r²SCAN run on gallium nitride (GaN) (P6₃mc, hexagonal), wurtzite structure, under a constant hydrostatic pressure of 4 GPa, in shear on (0001) along [1-100], other stresses relaxed, stress and strain counted from the hydrostatic state (remark: not checked against measurements) finished: ideal shear strength (ISS) taken as the first peak in true stress = 21.1 GPa, critical engineering shear strain at the stress peak = 33 %
RPBE run on zinc oxide (ZnO) (P6₃mc, hexagonal), wurtzite structure, in shear on (10-10) along [0001], other stresses relaxed (remark: the same calculation in r2SCAN missed its lab check; in r2SCAN an instability sets in before the peak; the crystal gives way abruptly) finished: ideal shear strength (ISS) taken as the first peak in true stress = 11.3 GPa